Compound & Space group & System & Functional & Remark & Result \\
\hline
Ca$_6$Pt$_5$Au (001) & Immm, No. 71 & 22.0 Å film & r²SCAN+SOC & - & density of states within about 0.2 eV of the Fermi level 0.201 states/eV per atom \\
Mo$_2$Zn (10-10) & P-3m1, No. 164 & 7.7 Å film & r²SCAN+D3(BJ) & - & density of states within about 0.2 eV of the Fermi level 0.853 states/eV per atom \\
TbPd2Sn & - & (110) film, about 10 Å thick, with Pb for the outermost Sn & r2SCAN meta-GGA & doubtful: the cell isn't fully relaxed & density of states within about 0.2 eV of the Fermi level 1.404 states/eV per atom; spin polarisation near the Fermi level -55.85 %; largest spin moment on one atom 5.966 μB \\
NiAl$_6$ (10-10) & R-3, No. 148 & 10.5 Å film & HSE06 hybrid DFT & - & density of states within about 0.2 eV of the Fermi level 0.320 states/eV per atom \\
Ba$_3$CaMg (001) & Cmcm, No. 63 & 9.3 Å film & SCAN+rVV10 & - & density of states within about 0.2 eV of the Fermi level 1.543 states/eV per atom \\
CaCoGa$_4$ (001) & Pmma, No. 51 & 13.5 Å film & SG4 & - & density of states within about 0.2 eV of the Fermi level 0.494 states/eV per atom \\
Ti5WGe2Si2 & Cmmm & (100) surface, 5.3 Å film & HSE06 hybrid DFT & - & density of states within about 0.2 eV of the Fermi level 0.471 states/eV per atom \\
NiCuTe & P4/nmm, No. 129 & - & r2SCAN meta-GGA & - & density of states within about 0.2 eV of the Fermi level 0.472 states/eV per atom \\
LaInO (100) & P4/nmm, No. 129 & 8.1 Å film & HSE06 hybrid DFT & doubtful & density of states within about 0.2 eV of the Fermi level 0.459 states/eV per atom \\
CaMgAu$_2$ & - & (10-10)-oriented film, about 9 Å thick (on the ordered crystal's own axes), with Zn for the outermost Au & vdW-DF-C09 & - & density of states within about 0.2 eV of the Fermi level 0.555 states/eV per atom \\
Ta$_3$Ru$_4$Al & R-3m, No. 166 & - & optB88-vdW & - & density of states within about 0.2 eV of the Fermi level 0.798 states/eV per atom \\
manganese tetraboride & - & (010)-oriented film, about 11 Å thick & r2SCAN meta-GGA & doubtful & density of states within about 0.2 eV of the Fermi level 0.181 states/eV per atom \\
LaSc2Al3 & - & (110) film, about 12 Å thick (on the ordered crystal's own axes), with In for the outermost Al & GGA-PBEsol & - & density of states within about 0.2 eV of the Fermi level 0.772 states/eV per atom \\
Ir$_2$Pt (100) & I4/mmm, No. 139 & 5.5 Å film & HSE06 hybrid DFT & - & density of states within about 0.2 eV of the Fermi level 0.873 states/eV per atom \\
VMo$_4$GeSi$_2$ (101) & I4/mcm, No. 140 & 8.6 Å film & r2SCAN meta-GGA & - & density of states within about 0.2 eV of the Fermi level 0.695 states/eV per atom \\
YSc2S3 & P-3m1 & - & DFT-LDA & - & density of states within about 0.2 eV of the Fermi level 0.483 states/eV per atom \\
Y$_3$Ge$_2$ (101) & P4/mbm, No. 127 & 5.5 Å film & HSE06 hybrid DFT & - & density of states within about 0.2 eV of the Fermi level 0.606 states/eV per atom \\
Pd$_2$P (111) & Fm-3m, No. 225 & 9.8 Å film & r2SCAN meta-GGA & - & density of states within about 0.2 eV of the Fermi level 0.540 states/eV per atom \\
HfNbSn (001) & I4/mmm, No. 139 & 15.2 Å film & r²SCAN+SOC & - & density of states within about 0.2 eV of the Fermi level 0.400 states/eV per atom \\
ordered Cs$_{0.5}$Na$_{0.5}$CdSb (11-20) & P-3m1, No. 164 & 7.3 Å film & DFT-LDA & - & density of states within about 0.2 eV of the Fermi level 0.067 states/eV per atom \\
CaCoSb$_2$ & - & (101)-oriented film, about 8 Å thick (on the ordered crystal's own axes), with Sn for the outermost Sb & r²SCAN-L & - & density of states within about 0.2 eV of the Fermi level 0.542 states/eV per atom \\
IrNiCu$_2$ (110) & P4mm, No. 99 & 7.4 Å film & MGGAC & - & density of states within about 0.2 eV of the Fermi level 0.910 states/eV per atom \\
ZrPt$_7$Ge$_2$ (100) & I4/mmm, No. 139 & 8.0 Å film & r²SCAN+D3(BJ) & - & density of states within about 0.2 eV of the Fermi level 0.425 states/eV per atom \\
Zr$_3$Ta$_2$AlC$_2$ & P3m1, No. 156 & - & r²SCAN+SOC & - & density of states within about 0.2 eV of the Fermi level 0.589 states/eV per atom \\